We ran rVV10 on In2CdGa5Se6S2 (No. 8) (far pair) (remark: doubtful: the reference from which the result counts may be unsound) and found that its pair interaction energy (negative = attractive) is 0.224 eV.
We ran PBEsol on La3NiInSbS6 (No. 1) (far pair) (remark: doubtful: the reference from which the result counts may be unsound) and found that its pair interaction energy (negative = attractive) is -2.541 eV.
We ran r2SCAN-L on Al21Si2P10As9 (No. 1) (close pair) (remark: doubtful: it includes the strain energy of another functional's geometry) and found that its pair interaction energy (negative = attractive) is -0.460 eV.
We ran r2SCAN-L on Hf7PdN8 (Cm) (far pair) (remark: doubtful: it includes the strain energy of another functional's geometry) and found that its pair interaction energy (negative = attractive) is -0.536 eV.